First-principles data

TiFeBe4 [Cmmm] by r2SCAN → maximum magnetic moment on an individual atom 2.16 μB, μ_0M_s 0.19 T, spin polarization ratio at the Fermi energy (absolute value) 6 %, energy of the lowest non-ferromagnetic order relative to the ferromagnetic state 37 meV per magnetic atom
LaRuIrO6 [P312] by r2SCAN → calculated bandgap energy 0.3 eV
K3MnF6 [P21/c] by r2SCAN+U (remark: the magnetic order is undecided) → total magnetic moment per atom 0.4 μB/atom
Na2Cu2TeO6 [C2/m] by r2SCAN → calculated smallest direct gap 1.65 eV